Computed values

| Compound | Symmetry | Case | Functional | Remark | Result |
|---|---|---|---|---|---|
| AlCl on the (0001) surface of ruthenium | - | - | detailed balance with unit sticking on r²SCAN+rVV10//rev-vdW-DF2 | the same calculation in rev-vdW-DF2 missed its lab check on binding energies | log10 of the desorption rate constant in s⁻¹ at 200 °C -21.7; log10 of the desorption rate constant in s⁻¹ at 300 °C -15.3; log10 of the desorption rate constant in s⁻¹ at 400 °C -10.7 |
| surface reaction N(CH3)2* → CH3NCH2* + H* on the Si-terminated IrSi(011) surface (axes b < a < c) | - | - | optB88-vdW//rev-vdW-DF2 | not checked against measurements | surface reaction energy ΔE, each adsorbate in its own cell 0.44 eV |
| Mg at the Σ13 (320)[001] symmetric tilt grain boundary in fcc Cu | - | substituting for Cu, 4.34 solute atoms per nm² | r²SCAN | - | closest Mg-Cu approach 2.69 Å; Bader charge of the Mg solute 1.59 e; increase in normal expansion over the pure, solute-free grain boundary 0.23 Å |
| amorphous InGaZnO4 quenched at 270 K/ps | - | Zn atom (bonded to 4 O; 2.42 Å from the defect) at interstitial H (charge -1; as H on metal; nearest metals Zn at 1.7 Å, Zn at 1.7 Å, Zn at 2.4 Å, Zn at 2.5 Å and Zn at 3.0 Å) | r²SCAN | such values missed their lab check; a learned potential made the glass; usually not the lowest form at this charge | C_Q(⁶⁷Zn) 30.1 MHz; electric field gradient asymmetry parameter 0.24 |
| rutile SnO2 | P42/mnm, no. 136 | vacancy–Zn complex (VO–ZnSn), charge 0, atom: Zn with 5 O at 1.96 to 2.10 Å, part of the defect | PBEsol ΔSCF on r²SCAN geometries | such values missed their lab check, which had only other elements | Zn 2p core-level shift with respect to Zn_Sn in the -2 charge state 1.14 eV |
| aqueous [FeF2(H2O)4]⁺ ion | - | high-spin octahedral, S = 5/2 | ωB97M-V/SMD//B3LYP-D4 with 12 explicit outer waters | - | sum of IAO charges on the outer-shell water molecules 0.53 e |
| gaseous AlEtCl2 | - | - | PBE0-D3(BJ) | - | molecular dipole moment 2.18 D; HOMO level -8.32 eV; calculated HOMO–LUMO gap 7.40 eV; ZPE correction to the electronic energy 178.4 kJ mol⁻¹; standard-state entropy at 298 K 367 J/(mol K); calculated harmonic wavenumber of the strongest IR absorption band 591 cm^-1 |
| gaseous NiI(NH2) | - | name: amidoiodonickel | CCSD(T)//ωB97X-D3(BJ) | not checked against measurements; a ground state's spin is unsure | first adiabatic ionization energy (cation relaxes to a rearranged structure) 9.00 eV |
| amorphous In-Ga oxide (In:Ga = 2:1) | - | O atom (bonded to 1 In and 2 Ga at 1.85 to 2.12 Å), defect-free, quenched sample 1 | r²SCAN | such values missed their lab check; a learned potential made the glass | ¹⁷O QCC (C_Q) 6.02 MHz; electric field gradient asymmetry parameter 0.40 |
| dissociation of adsorbed CH3CH(CH3)CH3 into adsorbed CH3C(CH3)CH3 and H on Mo/N-terminated β-Mo2N(001) | - | - | r²SCAN+rVV10//rev-vdW-DF2 | not checked against measurements | surface reaction energy ΔE, each adsorbate in its own cell -0.11 eV |
| Au | Fm-3m, no. 225 | unsupported 1.75-nm-thick nanosheet with (110) faces, made, 12 monolayers | PBEsol on rescaled r²SCAN geometries | this method missed its lab check on elements' work functions | work function 5.11 eV |
| Ru2Si | Pnma, no. 62 | Si on the Ru site (SiRu), multiplicity 4, point symmetry .m., most stable such form found | RPBE + dilute-defect thermodynamics with r²SCAN vibrations | not checked against measurements | log10 of the equilibrium defect concentration per lattice site at 400 °C in the stoichiometric crystal -7.1; log10 c_eq (per lattice site) at 400 °C, Ru-rich by 0.2 at.% -11.5; log10 c_eq (per lattice site) at 400 °C, Si-rich by 0.2 at.% -2.7 |
| a-In–Ga–Zn–O with cation ratio In:Ga:Zn = 5:1:6 | - | O atom (bonded to 1 In and 3 Zn; 3.99 Å from the defect) at interstitial H (charge -1; as a hydroxyl; nearest metals Zn at 2.4 Å, In at 2.6 Å, In at 2.8 Å, In at 2.9 Å and In at 3.1 Å) | LAK on r²SCAN geometries | such values missed their lab check; a learned potential made the glass; metals trap two of the electrons, and in HSE06 such forms are almost never as stable as charge +1; includes a lasting rearrangement of the glass | ¹⁷O QCC (C_Q) -1.52 MHz |
| gaseous SiFBr | - | name: bromofluorosilylene | PBE0-D3(BJ)//ωB97X-D3(BJ) | - | vertical IE 10.09 eV; adiabatic ionization energy 9.72 eV |
| gaseous RuF3 | - | name: ruthenium trifluoride | CCSD(T)//ωB97X-D3(BJ) | not checked against measurements; a ground state's spin is unsure | adiabatic ionization energy 10.69 eV |
| bare W(110) | - | bis(tert-butylimido)bis(dimethylamido)molybdenum adsorbed on a full inhibitor layer of aniline (bound by aniline → C6H6N* + ½ H2; 2.0 per nm²), 1.48 nm² cell, gas at 10 Pa | transition-state theory on r²SCAN+rVV10 | not checked against measurements; with estimated vibrations | log10 of the equilibrium fractional coverage by the intact molecule at 250 °C, ignoring reactions -5.6 |
| gas-phase dissociation GaMe2(nBu) → GaMe(nBu) + CH3 | - | - | r²SCAN-D4//ωB97X-D3(BJ) | not checked against measurements | 0 K bond dissociation energy 2.98 eV |
| aqueous conversion of [Pb(NH3)(OH)(H2O)2]⁺ (distorted seesaw, singlet) to [Pb(NH3)(OH)]⁺ (bent, singlet) | - | reaction balanced with liquid water | PBE0-D3(BJ)/SMD//B3LYP-D4 with no outer waters | not checked against measurements | change in standard Gibbs free energy at 25 °C 7.4 kJ mol⁻¹ |
| reaction Ta(CH3O)5(g) + 2 SiCl4(g) → TaSi2(s) + 5 CO(g) + 7/2 H2(g) + 8 HCl(g) | - | - | r²SCAN+rVV10//rev-vdW-DF2 | this method missed its lab check, putting depositions too far uphill | reaction energy (electronic) 17.78 eV; Gibbs free energy of reaction at 200 °C and 1 bar partial pressure of each gas 7.19 eV; Gibbs free energy of reaction at 300 °C and 1 bar partial pressure of each gas 5.37 eV; Gibbs free energy of reaction at 400 °C and 1 bar partial pressure of each gas 3.55 eV |
| AlHBr2 on Al-terminated Al3Ti(110) | - | - | optB88-vdW//rev-vdW-DF2 | the same calculation in rev-vdW-DF2 missed its lab check on binding energies | adsorption Gibbs free energy ΔG_ads(T, p) at T = 200 °C and p = 10 Pa, harmonic approximation -0.74 eV; adsorption Gibbs free energy ΔG_ads(T, p) at T = 300 °C and p = 10 Pa, harmonic approximation -0.47 eV; adsorption Gibbs free energy ΔG_ads(T, p) at T = 400 °C and p = 10 Pa, harmonic approximation -0.21 eV |
| prereaction complex for SiCl3(CH2CH2CH3)(g) + Si(O)(OSiH3)3(g) → SiCl3(CH2CH2CH2)(g) + Si(OH)(OSiH3)3(g) | - | doublet; second reactant: a molecular model of a non-bridging oxygen, which is an Si-O radical; surface modeled: silica | ωB97X-D3(BJ) | - | S − S(separated reactants) at 298 K and 1 bar -206.2 J/(mol K); sum of Hirshfeld atomic charges Σq over the fragment from reactant 1 0.11 e; net spin population on the first reactant fragment 0.04 |
| polar o-ZrO2 with 3.12% of the cations replaced by Sr and 1.56% of the O sites left vacant as compensation | - | ε_biax = -2%, (001) film, one Zr31SrO63 SQS, monodomain, axes: 1 long, 3 along P (P = 0 in fluorite) | GGA-PBEsol | not checked against measurements; functionals disagree widely | d33,f along the film normal -2.52 pm/V |
| Si adatom on RhSi(010) (MnP-type, Rh/Si-terminated) | - | unreconstructed surface | GGA-PBEsol | the same calculation in r2SCAN missed its lab check on pure metals' adatoms | migration energy along [100] 1.12 eV; effective diffusion barrier along [100], formation energy plus migration barrier, stoichiometric crystal at 300 °C 1.51 eV; migration energy perpendicular to [100] 1.21 eV; Q_⊥ (E_f + E_m) for diffusion perpendicular to [100], stoichiometric crystal at 300 °C 1.60 eV |
| a-In–Ga–Zn–O with cation ratio In:Ga:Zn = 4:1:1 | - | O atom (neighbours Ga at 1.86 Å (which has 4 O), In at 2.05 Å (5 O), In at 2.10 Å (5 O)), defect-free quenched configuration #3, spectral broadening 1 eV, measured ZnO peak used as the energy calibration standard | r²SCAN with a full core hole | not checked against measurements; a learned potential made the glass | cross section at the 1st of 4 maxima in the O K-edge NEXAFS spectrum 1.02 Mb; O K-edge absorption cross section at the 2nd of 4 peaks 0.68 Mb; O K-edge absorption cross section at the 3rd of 4 peaks 0.53 Mb; O K-edge absorption cross section at the 4th of 4 peaks 0.55 Mb |
| In2O3 in the amorphous phase | - | In atom (bonded to 6 O at 2.10 to 2.29 Å), quenched, defect-free, sample ID 1 | LAK on r²SCAN geometries | such values missed their lab check, which had only other elements; a learned potential made the glass; the sign means little, as η is near 1 | C_Q(¹¹⁵In) 173 MHz |
| amorphous TiO2 | - | one H2O molecule, at one cell's lowest site, centred 2.18 Å from the nearest atom of the undisturbed glass, closest contact H to O 1.60 Å | PBE0-D3(BJ) on r²SCAN+rVV10 geometries | not checked against measurements; a learned potential made the glass; for the intact gas, which may also react with the glass | incorporation energy relative to the isolated gas species (negative if bound) -0.52 eV |
| OH-terminated amorphous Al2O3 (7.2 OH nm⁻²) | - | reaction CHO2* + H* → HCOOH at a full inhibitor layer of HCOOH (bound by HCOOH + OH* → CHO2* + H2O; 4.5 per nm²), slab cell with a surface area of 1.11 nm² | transition-state theory on optB88-vdW//r²SCAN+rVV10 | r2SCAN+rVV10 missed its lab check on layers' densities and losses; one patch of a glass that a learned potential made; other bonds change too; the loss may only thin the layer; the slab has a lower form | log₁₀ of the net reaction rate per surface site (s⁻¹) at 150 °C, side reactions ignored 1.4; log₁₀ of the net reaction rate per surface site (s⁻¹) at 250 °C, side reactions ignored 4.2; log₁₀ of the net reaction rate per surface site (s⁻¹) at 350 °C, side reactions ignored 5.8; log₁₀ of the net reaction rate per surface site (s⁻¹) at 450 °C, side reactions ignored 6.9 |
| Pt | Fm-3m, no. 225 | N interstitial (N(i)), lowest-energy site, N coordinated by 4 Pt | r²SCAN | run without spin, though r2SCAN would give the crystal moments | d_min(N-Pt) 1.92 Å; d(N–nearest ideal Pt site) 1.71 Å |
| hydroxylated monoclinic HfO2(001), with 7.6 bridging OH per nm² | - | reaction O-H* + WF6 → O-WF5* + HF (first ligand exchange), lateral cell size 1.06 nm² | r²SCAN+rVV10 | not checked against measurements; includes a rearrangement after desorption; other bonds change too | energy of desorption of the volatile reaction product -0.91 eV |
| amorphous In-Ga-O with In:Ga = 3:1 | - | O atom (bonded to 2 In and 1 Ga; 3.59 Å from the defect) at interstitial H (charge -1; as H on metal; nearest metals In at 1.8 Å, In at 2.2 Å, In at 2.5 Å, In at 3.0 Å and In at 3.1 Å) | r²SCAN | not checked against measurements; a learned potential made the glass; usually not the lowest form at this charge; without the cell's charged background, about 0.2 eV higher per unit of positive charge; with the core hole its sign may differ | initial-state O 1s core-level binding energy shift relative to the O average in the defect-free film -0.76 eV; ΔE_B(O 1s, initial state) with respect to the same site in the defect-free cell -0.08 eV |
| BCl(OH2)⁺ + Cl dissociation pathway of isolated BCl2(OH2)⁺ | - | - | ωB97M-V//ωB97X-D3(BJ) | not checked against measurements | dissociation energy at 0 K 5.46 eV |
| electron-attachment-induced fragmentation of vapor-phase SiF2Br into SiFBr⁻ and neutral F | - | - | ωB97M-V//ωB97X-D3(BJ) | not checked against measurements | thermodynamic energy threshold E_thr at 0 K 3.59 eV |